{"compound": "4H-silicon carbide", "system": "P–B defect pair (P_Si–B_Si), charge-state-specific ground-state geometry", "method": "HSE", "remark": "not checked against measurements", "algebraically smallest eigenvalue of P_ij, the elastic dipole tensor, in the 0 charge state (positive if the crystal expands) [eV]": -13.7, "median of the three elastic dipole tensor eigenvalues for the defect with charge 0 (positive when the crystal tends to expand) [eV]": -13.3, "maximum eigenvalue of the elastic dipole tensor P_ij for q = 0 (positive = expansive) [eV]": -12.7}
{"compound": "W", "space_group": "Im-3m", "system": "Mg on W's site next to a vacancy of W, in the lowest form on its migration path", "method": "RPBE", "remark": "the same calculation in PBEsol missed its lab check", "lowest principal elastic dipole moment (positive sign: defect expands the lattice) [eV]": -11.7, "median of the three elastic dipole tensor eigenvalues (positive when the crystal tends to expand) [eV]": -5.7, "largest eigenvalue of the defect force-dipole tensor (positive when the defect expands the lattice) [eV]": -5.7}